Within r2SCAN, CeZn5 in No. 191 is found to have a colour CIELAB (L*) of 81, a colour CIELAB (a*) of 0.00, a colour CIELAB (b*) of 4 and a colour CIELAB (C*) of 4. Within r2SCAN, La3NiIr2Sn3 in No. 189 is found to have a colour CIELAB (L*) of 75, a colour CIELAB (a*) of 3, a colour CIELAB (b*) of -1 and a colour CIELAB (C*) of 3. Y2Sn3 in No. 83 was studied in r2SCAN, where its colour CIELAB (L*) equals 81, its colour CIELAB (a*) equals 0.00, its colour CIELAB (b*) equals 0.00 and its colour CIELAB (C*) equals 1. Within r2SCAN, LiEu3O4 in Pnma is found to have a colour CIELAB (L*) of 42, a colour CIELAB (a*) of 6, a colour CIELAB (b*) of -1 and a colour CIELAB (C*) of 6. Ca2La3Ir2 in C2/m was studied in r2SCAN, where its colour CIELAB (L*) equals 74, its colour CIELAB (a*) equals 3, its colour CIELAB (b*) equals 2 and its colour CIELAB (C*) equals 4. Ti2Nb2Co in No. 139 was studied in r2SCAN, where its colour CIELAB (L*) equals 82, its colour CIELAB (a*) equals 3, its colour CIELAB (b*) equals 3 and its colour CIELAB (C*) equals 4. La5Ni2Pd5 in C2/m was studied in r2SCAN, where its colour CIELAB (L*) equals 76, its colour CIELAB (a*) equals 1, its colour CIELAB (b*) equals 3 and its colour CIELAB (C*) equals 3. WRhPt2 in No. 59 was studied in r2SCAN, where its colour CIELAB (L*) equals 84, its colour CIELAB (a*) equals -1, its colour CIELAB (b*) equals -1 and its colour CIELAB (C*) equals 1. Within r2SCAN, MgAg7Al4 in No. 164 is found to have a colour CIELAB (L*) of 83, a colour CIELAB (a*) of 0.00, a colour CIELAB (b*) of -2 and a colour CIELAB (C*) of 2. Within r2SCAN, Ba5Pt2Zn5 in No. 12 is found to have a colour CIELAB (L*) of 77, a colour CIELAB (a*) of 4, a colour CIELAB (b*) of 9 and a colour CIELAB (C*) of 10. LaYIr2Ga2 in P-3m1 was studied in r2SCAN, where its colour CIELAB (L*) equals 80, its colour CIELAB (a*) equals -3, its colour CIELAB (b*) equals 4 and its colour CIELAB (C*) equals 6. Within r2SCAN, MgZr4C3 in No. 166 is found to have a colour CIELAB (L*) of 75, a colour CIELAB (a*) of -1, a colour CIELAB (b*) of -2 and a colour CIELAB (C*) of 2. NaCu6Se4 in No. 166 was studied in r2SCAN, where its colour CIELAB (L*) equals 62, its colour CIELAB (a*) equals -3, its colour CIELAB (b*) equals 13 and its colour CIELAB (C*) equals 14. Within r2SCAN, Sc6Bi3As2Te in C2/m is found to have a colour CIELAB (L*) of 71, a colour CIELAB (a*) of -1, a colour CIELAB (b*) of -4 and a colour CIELAB (C*) of 4. Within r2SCAN, Sr2Ir2Zn3Ga in No. 8 is found to have a colour CIELAB (L*) of 81, a colour CIELAB (a*) of -2, a colour CIELAB (b*) of 5 and a colour CIELAB (C*) of 5. Within r2SCAN, Pd12SnSb3 in P4/mmm is found to have a colour CIELAB (L*) of 85, a colour CIELAB (a*) of 1, a colour CIELAB (b*) of 4 and a colour CIELAB (C*) of 4. Within r2SCAN, PuPd5 in No. 65 is found to have a colour CIELAB (L*) of 77, a colour CIELAB (a*) of 2, a colour CIELAB (b*) of 0.00 and a colour CIELAB (C*) of 2. Mg2Pd3Ag in P-3m1 was studied in r2SCAN, where its colour CIELAB (L*) equals 81, its colour CIELAB (a*) equals -1, its colour CIELAB (b*) equals 4 and its colour CIELAB (C*) equals 4. Ti5Ta2Co2Zn in No. 127 was studied in r2SCAN, where its colour CIELAB (L*) equals 79, its colour CIELAB (a*) equals 1, its colour CIELAB (b*) equals 1 and its colour CIELAB (C*) equals 1. RhAgZn6 in No. 25 was studied in r2SCAN, where its colour CIELAB (L*) equals 80, its colour CIELAB (a*) equals 4, its colour CIELAB (b*) equals 6 and its colour CIELAB (C*) equals 7. Within r2SCAN, Ca2CuAu4Al3 in No. 115 is found to have a colour CIELAB (L*) of 89, a colour CIELAB (a*) of -3, a colour CIELAB (b*) of 8 and a colour CIELAB (C*) of 9. Within r2SCAN, ScRu6P4 in P-6m2 is found to have a colour CIELAB (L*) of 78, a colour CIELAB (a*) of 0.00, a colour CIELAB (b*) of -1 and a colour CIELAB (C*) of 1. Mg12Zn6Ga in No. 148 was studied in r2SCAN, where its colour CIELAB (L*) equals 95, its colour CIELAB (a*) equals 0.00, its colour CIELAB (b*) equals 0.00 and its colour CIELAB (C*) equals 0.00. Mg2Bi in P4/nmm was studied in r²SCAN+rVV10, where its colour CIELAB (L*) equals 78, its colour CIELAB (a*) equals -7, its colour CIELAB (b*) equals -1 and its colour CIELAB (C*) equals 7. VFeIrGa in No. 216 was studied in r2SCAN, where its colour CIELAB (L*) equals 78, its colour CIELAB (a*) equals 4, its colour CIELAB (b*) equals -1 and its colour CIELAB (C*) equals 4. Within r2SCAN, LaYPdCu in Amm2 is found to have a colour CIELAB (L*) of 76, a colour CIELAB (a*) of 0.00, a colour CIELAB (b*) of 9 and a colour CIELAB (C*) of 9. SrNi4Ga8 in No. 139 was studied in r2SCAN, where its colour CIELAB (L*) equals 77, its colour CIELAB (a*) equals 0.00, its colour CIELAB (b*) equals -1 and its colour CIELAB (C*) equals 1. Within r2SCAN, Mn5Rh in Cmmm is found to have a colour CIELAB (L*) of 79, a colour CIELAB (a*) of 0.00, a colour CIELAB (b*) of 1 and a colour CIELAB (C*) of 1. Nb4NiSi in No. 97 was studied in r2SCAN, where its colour CIELAB (L*) equals 79, its colour CIELAB (a*) equals -3, its colour CIELAB (b*) equals 2 and its colour CIELAB (C*) equals 3. Within r2SCAN, Fe2RhPd in P4/mmm is found to have a colour CIELAB (L*) of 80, a colour CIELAB (a*) of 0.00, a colour CIELAB (b*) of -1 and a colour CIELAB (C*) of 1. Ni2SiP in No. 14 was studied in r2SCAN, where its colour CIELAB (L*) equals 74, its colour CIELAB (a*) equals 0.00, its colour CIELAB (b*) equals 4 and its colour CIELAB (C*) equals 4. Within r2SCAN, VRu2Ir in No. 1 is found to have a colour CIELAB (L*) of 86, a colour CIELAB (a*) of -1, a colour CIELAB (b*) of -2 and a colour CIELAB (C*) of 2.